DFT results

Task: estimate the DFT (PBEsol) result for YB [#63].
Answer: N(E) within ~0.2 eV of E_F 0.665 states/eV per atom, Fermi-surface average of v_F 4.061 10⁵ m/s, Drude ħω_p (rms average over x, y and z) 4.484 eV and mean ρ_0 × λ over crystal directions 11.89 10⁻¹⁶ Ω m²

Q: What does hybrid DFT (HSE06) give for Ta2CrRu [#123]?
A: The lowest ω_opt(Γ) (< 0 if imaginary) is 103.3 cm-1.

Q: What does HISS give for WMoCrC3 [#174]?
A: The calculated band gap is 0.00 eV.

Q: What does SevenNet-l3i5 (machine-learned potential) give for ordered Zr3Sn0.5Si0.5 [#200]?
A: The B_0 is 128 GPa.